cubic GaAs, (Sn_Ga–H_i) defect complex, charge +1, spin 1/2, about C3v symmetry, nucleus: As with 3 Ga at 2.47 Å and 1 Sn at 2.60 Å, 2.6 Å from the atom with the most spin, mean of 3 alike by HSE06 (remark: this charge is never the stable one) -> ⁷⁵As nuclear quadrupole coupling constant 66.1 MHz, ηQ 0.04, spin-up minus spin-down electron count in the atom's Voronoi cell 0.073 electrons, s-projected spin magnetization within the atom's PAW sphere 0.002 electrons, p contribution to the site's PAW-sphere spin magnetisation 0.037 electrons, integrated d spin density inside the atomic PAW sphere 0.001 electrons